Simulation summary

cubic germanium (Ge) (Fd-3m), As dopant on the Ge lattice site at the Shockley partial with 90° between its line and Burgers vector, Burgers vector 1/6⟨112⟩, line along ⟨110⟩, glide plane (111), core structure: glide set, with the single-period reconstruction, one defect per 16.1 Å of line by dielectric-dependent r²SCAN hybrid on r²SCAN geometries (remark: the same calculation in r2SCAN missed its lab check in Si; an electronic state is unsure) => binding energy to the dislocation (positive = attractive) for a mid-gap Fermi level, charge state -1 at the core and +1 in the bulk 0.47 eV
amorphous oxide with a metal composition of In:Ga:Zn = 3:1:2, In atom (bonded to 5 O; 3.05 Å from the defect) at an O vacancy (charge +2; the missing O was bonded to 2 In and 1 Zn; nearest metals Zn at 2.2 Å, In at 2.6 Å, In at 2.6 Å, Zn at 2.9 Å and In at 3.1 Å) by LAK on r²SCAN geometries (remark: such values missed their lab check, which had only other elements; a learned potential made the glass) => C_Q(¹¹⁵In) 202 MHz
hydrolytic cleavage of the gallium–oxygen bond of the Ga2O3 model compound GaF2(H2O)-OGa(OH)2(H2O) by H2O in an aqueous medium, 3 further explicit waters, in pure water, hydrolysis by LC-ωPBE-D3(BJ)/SMD//B3LYP-D4 (remark: this method missed its lab check; includes the metal's uptake of water; the metal may hold too few waters; forms with a further bridge, which can be much lower, were left out) => relative Gibbs energy of the post-reaction complex (25 °C, separated reactants as zero) -9.4 kJ/mol
Ir(acac)3* + O* → Ir(CH3C(O)CHC(CH2)O)(acac)2* + OH* on Ir(100), acac: acetylacetonate by RPBE//rev-vdW-DF2 (remark: the barrier may be too low, as DFT didn't follow the whole path) => E_TS − E_IS, with the reactants adsorbed separately as the initial state 0.87 eV
hydroxylated α-cristobalite SiO2(101) (single silanols, 4.9 OH/nm²), loss peak (mostly the O-H stretch of OH bonded to Hf and Si) in the infrared difference spectrum (after less before, reacting groups only, field normal to the surface, 20 cm-1 line width) of the step O-HfCl2(OH)* + H2O → O-HfCl(OH)2* + HCl (earlier: HfCl4 binds at O-H and loses Cl as HCl, then H2O replaces the grafted group's Cl with OH, releasing HCl), 1.6 nm² cell by r²SCAN+rVV10 (remark: such values missed their lab check in r2SCAN+rVV10; the product may have lower forms) => band position (harmonic approximation) 3696 1/cm
CH3CH2I* → C2H5* + I* on Ru(0001) with 1.3 2,3-dimethylbutadiene molecules per nm² preadsorbed, 1.59 nm² cell, dmbd: 2,3-dimethylbutadiene by rev-vdW-DF2 (remark: further bonds break past the saddle) => carbon-iodine distance in the activated complex (bond being broken) 2.71 Å, rigid-slab imaginary frequency at the first-order saddle point, given as a positive number 80 1/cm, net charge on the adsorbate at the saddle point (Bader partitioning) -0.11 e, E_ZPE(TS) − E_ZPE(IS) -0.09 eV
bixbyite diindium trioxide (Ia-3), complex of a hafnium atom occupying an indium lattice site and an oxygen vacancy, on the In site with 6 O neighbours at a mean 2.19 Å, net spin 1 μB at charge +2 and 0 μB at charge +1 by HISS (remark: the pair isn't bound at some charges; such values missed their lab check) => E_opt (vertical), electron photoionization to the conduction band from charge +1 1.54 eV
indium monophosphide (InP), complex of a tin atom occupying an indium lattice site and an indium vacancy, charge -2 by DFT-r2SCAN (remark: such values missed their lab check, which had only other elements; one k-point can split like atoms by about 0.3 eV) => P 2p initial-state CLS (binding-energy scale, perfect-crystal reference) of one atom at a distance of 4.4 Å from the defect centre 0.01 eV, In 3d binding-energy shift from the defect-free crystal in the initial-state approximation (average of 2 atoms 4.5 Å from the defect center) -0.62 eV, In 3d binding-energy shift from the defect-free crystal in the initial-state approximation (average of 4 atoms 5.4 Å from the defect center) -0.64 eV, In 3d initial-state CLS (binding-energy scale, perfect-crystal reference) of one atom at a distance of 6.1 Å from the defect centre -0.61 eV